| formula | system | theory | remark | result |
|---|---|---|---|---|
| reaction Ru(chd)(CO)3* → Ru(CO)3* + chd* on Ru(10-15) precovered with 5.9 CO per nm² | 1.69 nm² cell, chd: 1,3-cyclohexadiene | harmonic transition-state theory on r2SCAN+rVV10//rev-vdW-DF2 | the same calculation in rev-vdW-DF2 missed its lab check on clean surfaces' barriers; the barrier may be far too high, as the path may not begin at the reactant's lowest pose; may be too fast, as any rise to the separated fragments isn't counted; DFT didn't follow the whole path | log10(k$_f$/s⁻¹) at 200 °C 3.1; log10(k$_f$/s⁻¹) at 300 °C 5.1; log10(k$_f$/s⁻¹) at 400 °C 6.5 |
| the reaction CH2CCH* + O* → CHCCH* + OH* on Rh(100) | - | harmonic transition-state theory on rev-vdW-DF2 | this method missed its lab check on barriers | log10 of the site-normalized forward rate constant in s⁻¹ at unit coverages, 200 °C 2.8; log10 of the site-normalized forward rate constant in s⁻¹ at unit coverages, 300 °C 4.5; log10 of the site-normalized forward rate constant in s⁻¹ at unit coverages, 400 °C 5.8; lg(k$_{rev}$/s⁻¹) at 300 °C, site-normalised, unit coverages 5.9 |
| reaction IrO(Cp)* → Ir(Cp)* + O* on Ir(211) | - | harmonic transition-state theory on rev-vdW-DF2 | this method missed its lab check on barriers; an adsorbate's ring lies on the surface, and has nearly left its metal | log10(k$_f$/s⁻¹) at 200 °C 9.1; log10(k$_f$/s⁻¹) at 300 °C 9.7; log10(k$_f$/s⁻¹) at 400 °C 10.2 |
| reaction AlH(N(CH3)3)* → Al(N(CH3)3)* + H* on Al-terminated D023-ZrAl3(110) | - | harmonic transition-state theory on RPBE//rev-vdW-DF2 | - | log10(k$_f$/s⁻¹) at 200 °C 9.5; log10(k$_f$/s⁻¹) at 300 °C 10.1; log10(k$_f$/s⁻¹) at 400 °C 10.5; lg(k$_{rev}$/s⁻¹) at 300 °C, site-normalised, unit coverages 9.0 |